| Compound | Space group | Case | Functional | Remark | Result |
|---|---|---|---|---|---|
| HfO2 | Pca21 | Sr on Hf's site next to interstitial H, charge 0, spin 1/2, about C1 symmetry, nucleus: O with 1 O at 2.06 Å and 4 Hf at 2.18 to 2.32 Å, 2.06 Å from the atom with the most spin | PBEsol on HSE06 geometries | this charge is never the stable one; the electron may be partly the host's own | isotropic part of the ¹⁷O hyperfine tensor -56.5 MHz; ¹⁷O anisotropic hfi parameter (A∥ − a)/2 -55.8 MHz; e²qQ/h for ¹⁷O -5.12 MHz; Voronoi spin population of the atom 0.350 electrons |
| m-ZrO2 | - | substitutional La on the Zr site next to substitutional C on the O site (La_Zr–C_O), charge 0, spin 1/2, on the O site with 4 Zr at a mean 2.21 Å, about C1 symmetry, nucleus: O with 4 Zr at 2.20 to 2.24 Å, 2.72 Å from the atom with the most spin | DD-PBE0 on HSE06 geometries | - | isotropic part of the ¹⁷O hyperfine tensor -4.64 MHz; ¹⁷O anisotropic hfi parameter (A∥ − a)/2 -2.25 MHz; e²qQ/h for ¹⁷O 0.69 MHz; Voronoi spin population of the atom 0.013 electrons |
| alpha-Al2O3 | R-3c, no. 167 | substitutional F on the O site next to substitutional C on the Al site (F_O–C_Al), charge +1, spin 1/2, about C1 symmetry, nucleus: O with 1 C at 1.39 Å and 3 Al at 1.97 to 2.19 Å, 1.39 Å from the atom with the most spin | PBEsol on HSE06 geometries | - | isotropic part of the ¹⁷O hyperfine tensor -10.6 MHz; ¹⁷O anisotropic hfi parameter (A∥ − a)/2 -13.6 MHz; e²qQ/h for ¹⁷O -8.42 MHz; Voronoi spin population of the atom 0.074 electrons |
| wurtzite ZnO | P63mc | S on O's site, charge +1, spin 1/2, about C1 symmetry, nucleus: O with 4 Zn at 1.94 to 1.99 Å, 3.28 Å from the atom with the most spin | PBEsol on HSE06 geometries | this charge is never the stable one; not fully relaxed; probably depends on the cell's size; sensitive to the k-mesh | isotropic part of the ¹⁷O hyperfine tensor -0.82 MHz; ¹⁷O anisotropic hfi parameter (A∥ − a)/2 -2.95 MHz; Voronoi spin population of the atom 0.019 electrons |
| HfSiO4 | I41/amd | vanadium (V, which isn't a vacancy) on Hf's site, charge 0, spin 1/2, about D2d symmetry, nucleus: O with 1 Si at 1.63 Å, 1 Hf at 2.11 Å and 1 V at 2.17 Å, 2.17 Å from the atom with the most spin, mean of 4 alike | DD-PBE0 on HSE06 geometries | - | isotropic part of the ¹⁷O hyperfine tensor 6.48 MHz; ¹⁷O anisotropic hfi parameter (A∥ − a)/2 3.81 MHz; e²qQ/h for ¹⁷O 4.05 MHz; Voronoi spin population of the atom -0.023 electrons |
| cubic Y2O3 | Ia-3, no. 206 | Y vacancy next to substitutional N on the O site (V_Y–N_O), charge -1, spin 1/2, on the Y site with 6 O at a mean 2.28 Å, about C1 symmetry, nucleus: O with 4 Y at 2.26 to 2.34 Å, 2.89 Å from the atom with the most spin | DD-PBE0 on HSE06 geometries | this charge is never the stable one | isotropic part of the ¹⁷O hyperfine tensor -6.84 MHz; ¹⁷O anisotropic hfi parameter (A∥ − a)/2 -3.57 MHz; e²qQ/h for ¹⁷O -0.97 MHz; Voronoi spin population of the atom 0.022 electrons |
| rock-salt MgO | - | substitutional Co on the Mg site (Co_Mg), charge 0, spin 3/2, about D2h symmetry, nucleus: O with 5 Mg at 2.08 to 2.10 Å and 1 Co at 2.13 Å, 2.13 Å from the atom with the most spin, mean of 4 alike | DD-PBE0 on HSE06 geometries | - | isotropic part of the ¹⁷O hyperfine tensor -11.6 MHz; ¹⁷O anisotropic hfi parameter (A∥ − a)/2 -2.63 MHz; e²qQ/h for ¹⁷O -1.07 MHz; Voronoi spin population of the atom 0.038 electrons |
| beta-Ga2O3 | C2/m | Fe on Ga's site next to Mg on Ga's site, charge +1, spin 3/2, on the Ga site with 6 O at a mean 2.00 Å and the Ga site with 6 O at a mean 2.00 Å, about C1 symmetry, nucleus: O with 1 Fe at 1.75 Å, 1 Ga at 1.92 Å and 1 Mg at 2.17 Å, 1.75 Å from the atom with the most spin | HSE06 | the ground state is unsure | isotropic part of the ¹⁷O hyperfine tensor -10.9 MHz; ¹⁷O anisotropic hfi parameter (A∥ − a)/2 10.3 MHz; e²qQ/h for ¹⁷O -7.14 MHz; ηQ 0.23; Voronoi spin population of the atom 0.153 electrons; s-orbital spin population in the atom's PAW sphere 0.004 electrons |